DFT results

Calculations on In1 Li1 Ni1 Zr2 (Cmmm) (-1% biaxial strain in the (001) plane) with MACE-MPA-0 (machine-learned potential) yield an E_strained − E_unstrained of 0.676 meV per atom and a mean in-plane stress σ∥ (positive = tensile) of -0.561 GPa.

With PET-MAD-S 1.6 (machine-learned potential), we obtain for ordered Ta₀.₅Nb₀.₅C (P6̄m2) (+1.5% biaxial strain in the (0001) plane) an E_strained − E_unstrained of 7.865 meV per atom and a mean in-plane stress σ∥ (positive = tensile) of 7.149 GPa.